First-principles data

[HSE06] Ni8Sn2Sb in Immm, no. 71, (001) slab, 10.9 Å film (remark: doubtful: it includes the strain energy of another functional's geometry): surface energy γ = 1.81 J/m²
[PBEsol] HfInSe2 in R3m, no. 160, (11-20) slab, 3.6 Å film: surface energy γ = 0.54 J/m²
[PBEsol] In2SnO5 in Cmcm, no. 63, (001) slab, 15.7 Å film: surface energy γ = 1.11 J/m²
[r2SCAN] Cs2IrOCl5 in Cmcm, (001) surface, 17.3 Å film: surface energy γ = 0.11 J/m²
[AM05] MgRuRhSi in F-43m, (110) surface, 12.6 Å film (remark: doubtful: it includes the strain energy of another functional's geometry): surface energy γ = 2.10 J/m²
[r2SCAN+SOC] Ta4Ga2N in Pbam, (100) surface, 10.8 Å film (remark: doubtful: it includes the strain energy of another functional's geometry): surface energy γ = 2.81 J/m²
[HISS] In4GaP2As3 in C2, no. 5, (100) slab, 9.3 Å film (remark: doubtful: it includes the strain energy of another functional's geometry): surface energy γ = 1.02 J/m²
[PBEsol] AlTiSiN in P63mc, no. 186, (10-10) slab, 12.3 Å film (remark: doubtful: the cells may differ in a second way, such as a distortion that only some of them made, so their differences needn't come from the stated change): surface energy γ = 1.47 J/m²
[r2SCAN] Ti2Pd3 in Cmcm, no. 63, (110) slab, 8.9 Å film: surface energy γ = 1.85 J/m²
[HISS] LiYS2 in I41/amd, no. 141, (110) slab, 9.5 Å film (remark: doubtful: it includes the strain energy of another functional's geometry): surface energy γ = 1.01 J/m²
[r2SCAN] trirutile WV2O6, (100) slab, 9.3 Å film (remark: doubtful: the result may owe much to the strain of another method's geometry): surface energy γ = 1.20 J/m²
[PBEsol] Sr2CdTeO6 in C2/m, no. 12, (010) slab, 8.6 Å film: surface energy γ = 1.02 J/m²